compound & symmetry & case & theory & remark & result \\
\hline
HfZrO4 & Pc & La on Zr's site next to W on Hf's site, polar orthorhombic phase, Hf and Zr in alternate (001) planes, charge -2, spin 3/2, about C1 symmetry, nucleus: W with 6 O at 2.05 to 2.21 Å, part of the defect and with the most spin & r2SCAN on HSE06 geometries & - & Voronoi atomic spin population ρ 2.079 electrons \\
Si(111) with each top Si singly capped by OH, 2.6 OH per nm² of which are replaced by Cl & - & cell area 1.15 nm² & RPBE//r2SCAN+rVV10 & r2SCAN+rVV10 missed its lab check on level shifts & vacuum potential energy step change from the unmodified surface, relative to the deep-slab potential 0.65 eV \\
Ti(OH)F$_3$ + H$_2$O → Ti(OH)$_2$F$_2$ + HF (gas-phase protonolysis) & - & - & transition-state theory with Eckart tunneling on r2SCAN-D4//ωB97X-D3(BJ) & the same calculation in ωB97M-V missed its lab check on rates & log10 of the high-pressure-limit rate constant (cm³ molecule⁻¹ s⁻¹) at 100 °C -17.8; log10 of the high-pressure-limit rate constant (cm³ molecule⁻¹ s⁻¹) at 200 °C -17.0; log10 of the high-pressure-limit rate constant (cm³ molecule⁻¹ s⁻¹) at 300 °C -16.4; log10 of the high-pressure-limit rate constant (cm³ molecule⁻¹ s⁻¹) at 400 °C -16.0 \\
amorphous HfO$_2$/amorphous SiO$_2$ stack sandwiched between TiN(001) electrodes with 1.7 additional oxygen atoms/nm² & - & Ti atom (bonded to 5 N at 2.05 to 2.25 Å and 1 Si at 2.87 Å; 1.9 Å from the defect's centre; in the electrode's outer plane against the amorphous SiO2) at an O vacancy (2.0 Å into the amorphous SiO2 from the electrode's outer plane) in a stack & PBEsol ΔSCF on r2SCAN geometries & atoms' shifts narrowly missed their lab check; one small model of the interface; the stack has a lower, rebuilt form & Ti 2p core-level shift relative to the same atom in the defect-free structure -0.57 eV; Ti 2p chemical shift due to initial-state effects, relative to the same atom in the defect-free system -0.36 eV; final-state component of the Ti 2p CLS vs. the same atom in the defect-free cell -0.21 eV \\
3C-SiC:Se (F-43m, [Se] = 3.0×10²¹ cm⁻³, 6.25% of C sites) & - & ordered neutral dopants, r2SCAN lattice parameters of the pristine host, site symmetry -43m & r2SCAN & not checked against measurements & average Se nearest-neighbor distance 2.267 Å; Se offset from the regular lattice position 0.00 Å; mean nearest-neighbour distance at the substitution site in the pristine host 1.887 Å \\
HCHO(a) → CH$_2$(a) + O(a) on Rh(111) precovered with 1.3 hexafluoroacetylacetonato ligands/nm² & - & 1.57 nm² cell, hfac: hexafluoroacetylacetonate & r2SCAN+rVV10//rev-vdW-DF2 & the same calculation in rev-vdW-DF2 missed its lab check on clean surfaces' barriers; the slab's lower magnetic state isn't used; the clean surface's cell may differ in width & ΔΔE_TS (covered − clean, each vs. gas phase) -0.05 eV \\
β-Si$_3$N$_4$(0001) with 6.0 NH$_2$/nm² and 6.0 NH/nm² & - & band of the antisymmetric N-H stretch of weakly hydrogen-bonded NH2 bonded to Si (one mode per cell) at the reacting site after the step N-HfCl3* + N2H4 → N-HfCl2(NHNH2)* + HCl (earlier: HfCl4 binds at N-H and loses Cl as HCl), simulation cell of 1.5 nm² & r2SCAN+rVV10 & such values missed their lab check in r2SCAN+rVV10; the product may have lower forms & harmonic frequency 3604 cm^-1; harmonic freq. (deuterated, H → D) 2655 cm^-1 \\
initially bare TiN(100), then modified (added Cl: 16.8 per nm²) & - & recoil ejection of TiCl3 from the surface, kick along the outward normal to the group TiCl3 as a whole, which has 3 Ti-Cl bonds to the surface and whose Ti lies 1.69 Å below the highest atom, 0.71 nm² cell at 0 K, one trajectory after a recoil of 2.662 eV & r2SCAN molecular dynamics & may be off, as the trajectory didn't conserve energy well & attractive force drawing TiCl$_3$ back to the surface after 30.45 fs 2.05 eV/Å; attractive force drawing TiCl$_3$ back to the surface after 66.94 fs 1.94 eV/Å; attractive force drawing TiCl$_3$ back to the surface after 131.5 fs 0.72 eV/Å; attractive force drawing TiCl$_3$ back to the surface after 235.36 fs -0.09 eV/Å; attractive force drawing TiCl$_3$ back to the surface after 330.79 fs 0.02 eV/Å \\
O-precovered Ru(0001) (0.25 ML, hcp sites, 2×2) & - & surface Ru atom (bonded to H and 9 Ru; 1.2 Å below the adsorbate-free surface's top heavy atom) beside intact adsorbed Pt(MeCp)Me3, 0.99 nm⁻² coverage & RPBE ΔSCF on r2SCAN+rVV10 geometries & its lab check passed, but had no case like this; partly dissociated, with a bond stretched by over 18% & binding energy of the Ru 3d5/2 photoemission line (zero at the Fermi level, calibrated using one measured line) 279.63 eV; E$_B$(Ru 3d5/2) − E$_B$(substrate Ru 3d5/2) -0.37 eV \\
an SnS-type monolayer of SiGeSeTe (Si and Se above, Ge and Te below) & - & uniform polarization reversal at fixed lattice, at the transition state & r2SCAN+rVV10 & not checked against measurements & Ge–Se bond length for Ge in 5-fold coordination 2.46 Å; shortest Ge–Te bond length for 5-coordinate Ge 2.82 Å; longest Ge–Te contact around Ge in 5-fold coordination 3.29 Å; Si–Te bond length for Si in 5-fold coordination 2.63 Å; shortest Si–Se bond length for 5-coordinate Si 2.66 Å; longest Si–Se contact around Si in 5-fold coordination 3.46 Å \\
amorphous Ga-Zn oxide (Ga:Zn = 1:1) & - & O atom (neighbours Ga at 1.88 Å (which has 4 O), Ga at 1.89 Å (4 O), Zn at 1.99 Å (4 O); 2.38 Å from the defect) at an O vacancy holding one H (charge +1; as H on metal; the missing O was bonded to 2 Ga and 2 Zn; nearest metals Ga at 1.8 Å, Ga at 2.1 Å, Zn at 2.4 Å, Zn at 2.4 Å and Zn at 3.5 Å) & r2SCAN ΔSCF & not checked against measurements; a learned potential made the glass; without the cell's charged background, about 0.2 eV higher per unit of positive charge & core-electron binding energy shift ΔCEBE of O 1s from the O mean in the defect-free film 0.25 eV \\
monoclinic HfO$_2$ & P2$_1$/c & carbon–indium complex (CO–InHf), charge 0, spin 1/2, on the O site with 3 Hf at a mean 2.08 Å, about C1 symmetry, nucleus: O with 1 C at 1.45 Å and 2 Hf at 2.13 to 2.15 Å, 1.45 Å from the atom with the most spin & PBEsol on HSE06 geometries & - & ¹⁷O A$_{iso}$ -2.77 MHz; anisotropic part b of the ¹⁷O hyperfine interaction (A∥ = a$_{iso}$ + 2b) -12.1 MHz; electric quadrupole interaction constant eQV_zz/h of O-17 -7.55 MHz; Voronoi atomic spin population ρ 0.075 electrons \\
uncoated MgO(100) substrate & - & ordered monolayer of the carboxylic acid C5H10O2 (R-COOH → RCOO* + H*, R = butyl, H* on a surface anion), 3.25 molecules/nm², 2 per cell & optB88-vdW on rev-vdW-DF2 geometries & not checked against measurements & monolayer formation energy per molecule from the uncoated substrate and the vapor (negative values favorable) -1.92 eV \\
Ga-site-doped GaSb (F-43m) with 5.5×10²⁰ Tl atoms per cm³ (3.12% of that sublattice) & - & ordered neutral dopants, undoped-host lattice (r2SCAN+rVV10), site sym. -43m & r2SCAN & not checked against measurements & average Tl nearest-neighbor distance 2.803 Å; Tl offset from the regular lattice position 0.00 Å; mean nearest-neighbour distance at the substitution site in the pristine host 2.643 Å \\
a-In-Ga-O (cation ratio In:Ga = 2:1) & - & In atom (bonded to 6 O; 3.12 Å from the defect) at interstitial H (charge +1; as a hydroxyl; nearest metals Ga at 2.6 Å, In at 2.7 Å, In at 2.8 Å, In at 2.8 Å and Ga at 3.1 Å) & r2SCAN & such values missed their lab check, which had only other elements; a learned potential made the glass & ¹¹⁵In quadrupolar coupling constant C_Q -223 MHz; η (EFG) 0.45 \\
a Si vacancy with added H near the interface of Si4O5N2 on Si(001) & - & 1.0 Å into the Si from interface 1 & HSE06 & one site in one model; the passivant doesn't stay bonded at the defect; the defect moves or rebonds away from this site & total spin moment in charge state +1 0.00 Bohr magnetons; shortest bond length of the H atom, to Si, charge state +1 1.458 Å; intrinsic atomic orbital charge, H atom, q = +1 -0.18 e \\
HfSiO4 & I41/amd & B on Si's site next to Si on Hf's site, charge -2, Cs symmetry, local vibrational mode: the 2nd highest of 3, mostly of atoms other than the defect's B, in a phonon gap & RPBE at r2SCAN's lattice & its lab check passed, but had no case like this & harmonic vibrational frequency 787 cm^-1 \\
amorphous mixed oxide of indium, gallium and zinc in the atomic proportions 3:1:1 & - & O atom (bonded to 2 In and 1 Ga; 2.95 Å from the defect) at an O vacancy holding one H (charge +1; as H on metal; the missing O was bonded to 2 In, 1 Ga and 1 Zn; nearest metals Ga at 1.7 Å, In at 2.2 Å, In at 2.3 Å, Zn at 2.7 Å and Ga at 3.2 Å) & r2SCAN & not checked against measurements; a learned potential made the glass; includes a lasting rearrangement of the glass; without the cell's charged background, about 0.2 eV higher per unit of positive charge; with the core hole its sign may differ & initial-state O 1s core-level shift (CLS) from the mean O binding energy in the defect-free film -0.06 eV; initial-state contribution to the O 1s binding energy shift, referenced to the same atom with no defect present -0.14 eV \\
3R-MoS2 & R3m & interstitial C & r2SCAN+rVV10 & - & net atomic charge of C from Bader analysis, defect charge state -1 -1.07 e; net atomic charge of C from Bader analysis, defect charge state -2 -1.05 e \\
cubic NiAl & Pm$\bar{3}$m & randomly placed Zr atoms on Al sites, mean over directions with stationary atoms, defect-to-lattice-site ratio 6.1:100, or 12% of the aluminum positions & PBEsol + Kubo-Greenwood & - & ρ$_0$ 49.4 micro-ohm cm; ratio of residual resistivity ρ$_0$ to defect content 8.1 μΩ cm per % of sites \\
cubic Al$_2$Sc & Fd$\bar{3}$m & free-standing 1.83 nm thick (100) film, 19 atomic layers, symmetric Al termination & RPBE on rescaled r2SCAN geometries & - & N(E$_F$) 0.596 states/(eV atom) \\
polar o-phase ZrO$_2$ (Pca21, No. 29) with S at an anion-site fraction of 1.56% & - & zero stress, Zr$_{32}$O$_{63}$S supercell, homogeneous switching with the polar and spacer layers exchanging roles & LDA & the same calculation in r2SCAN+rVV10 missed its lab check; the saddle didn't fully converge; real films switch at far lower fields & intrinsic coercive field from the maximum slope of the switching path, forward 11.2 MV/cm; intrinsic E$_c$ from the steepest slope of the path (backward) 8.9 MV/cm \\
bare bixbyite In2O3(111) & - & band of the In-O stretch of O bonded to In and Mo (2 modes per cell) at the reacting site after the step MoO2Cl2 → MoO2Cl* + Cl*, 1.8 nm² cell & rev-vdW-DF2 & such values missed their lab check in r2SCAN+rVV10; other bonds also changed, which the equation doesn't show; the product may have lower forms; less sure, as it couples to atoms that were held & intensity-weighted band centre (harmonic) 334 cm^-1 \\
3C-SiC & F$\bar{4}$3m & nickel-for-silicon substitution (NiSi), 3C polytype, charge 0, spin 1, about Cs symmetry, nucleus: C with 3 Si at 1.86 to 1.89 Å and 1 Ni at 1.95 Å, 1.95 Å from the atom with the most spin & HSE06 & - & A(¹³C) principal value (smallest in magnitude) 10.1 MHz; middle principal component of the carbon-13 HFC tensor (ordered by magnitude) 14.9 MHz; largest-magnitude principal value of the ¹³C hyperfine tensor 35.7 MHz; core polarisation term of the ¹³C isotropic HFCC -8.10 MHz \\
bilayer of a-HfO$_2$ on top of a-In$_2$O$_3$ & - & O atom (bonded to 3 In at 2.03 to 2.16 Å; 3.0 Å from the defect's centre; 4.2 Å into the amorphous In2O3 from the interface) at an O vacancy (charge 0; 1.3 Å into the amorphous In2O3 from the interface) in a stack & PBEsol ΔSCF on HSE06 geometries & atoms' shifts narrowly missed their lab check; one small model of the interface & O 1s BE shift (reference: mean peak position inside the amorphous In$_2$O$_3$, defect absent) -0.65 eV; O 1s ΔBE (initial-state part, ref. mean BE inside a-In$_2$O$_3$ without the defect) -0.50 eV; final-state relaxation component of the oxygen 1s photoemission shift from the average line inside the amorphous In$_2$O$_3$ before the defect is introduced -0.15 eV \\
tetragonal Al$_3$Zr & I4/mmm & free-standing 0.56 nm diameter [110] nanowire, D023, Al$_6$Zr$_2$ per 8-atom repeat & RPBE on rescaled r2SCAN geometries & this method missed its lab check on elements' work functions; partly reconstructed from the ideal cut & electron work function 3.50 eV \\
Mo(acac)3* → Mo(acac)2* + acac* step on molybdenum (110) bearing 4.6 adsorbed CH$_3$ per nm² & - & 1.75 nm² cell, acac: acetylacetonate & rev-vdW-DF2 & - & stretched Mo-O bond length in the TS geometry (bond breaking) 2.88 Å; abs(ν$_{imag}$) at the TS, rigid slab 127 cm^-1; net QTAIM charge on the adsorbate in the transition state -2.75 e; ZPE correction to the forward barrier -0.05 eV \\
orthorhombic ZrAl & Cmcm & carbon–vacancy complex (C$_{\mathrm{i}}$–V$_{\mathrm{Zr}}$), in a hole beside the vacant site & r2SCAN & - & point-defect relaxation volume from a 192-site supercell calculation -2.0 Å^3; d$_{min}$(defect–Al) 2.05 Å; separation between the C defect and the vacancy center 3.78 Å \\
orthorhombic Pca2₁ Hf$_{0.5}$Zr$_{0.5}$O$_2$ & - & coherent with the (101) plane of the polar phase at +2% biaxial strain, in its own most stable orientation, one SQS supercell (Hf$_{16}$Zr$_{16}$O$_{64}$) & LDA & not checked against measurements & pseudocubic short-axis length 5.024 Å; intermediate edge length of the pseudocubic cell 5.097 Å; longest pseudocubic axis 5.203 Å \\
zinc-blende InP & F-43m & O on P's site next to Si on In's site, in its lowest form at each charge & r2SCAN & - & (2+/0) thermodynamic transition level above the valence band edge 0.45 eV; pressure dependence of the (+2/0) level above E$_V$, d(E$_T$ − E$_V$)/dP -67 meV/GPa; ∂(E$_{CBM}$ − ε(+2/0))/∂P 153 meV/GPa \\
amorphous mixed oxide of indium, gallium and zinc in the atomic proportions 2:3:1 & - & Ga atom (bonded to 4 O; to 5 O without the defect; 3.02 Å from the defect) at interstitial H (charge +1; as a hydroxyl; nearest metals Ga at 2.4 Å, Ga at 2.6 Å, In at 2.7 Å, Ga at 2.8 Å and Ga at 3.0 Å) & r2SCAN & not checked against measurements; a learned potential made the glass; without the cell's charged background, about 0.2 eV higher per unit of positive charge; with the core hole its sign may differ & initial-state Ga 1s core-level shift (CLS) from the mean Ga binding energy in the defect-free film -0.10 eV; initial-state contribution to the Ga 1s binding energy shift, referenced to the same atom with no defect present -0.13 eV \\
bare (111)-oriented platinum surface & - & ordered monolayer of the carboxylic acid C12H22O2 (R-COOH → RCOO* + ½ H2, R = undec-10-enyl) & optB88-vdW on rev-vdW-DF2 geometries & not checked against measurements; a small difference, which magnifies errors & incremental reaction energy per added molecule (3.75 → 4.28 nm⁻², negative if exothermic) -1.9 eV; incremental reaction energy per added molecule (4.28 → 5.00 nm⁻², negative if exothermic) -1.4 eV \\